DFT results

DFT-HSE06 gives Au on Zn's site in wurtzite ZnO [P63mc] (charge +2, spin 1/2, about Cs symmetry, nucleus: Zn with 4 O at 1.94 to 2.01 Å, 2.01 Å from the atom with the most spin, mean of 2 alike) (remark: the isotropic part lacks core polarization) an isotropic hyperfine coupling constant of ⁶⁷Zn of -16.1 MHz and a ⁶⁷Zn anisotropic hyperfine constant b (A∥ = a + 2b) of -1.82 MHz.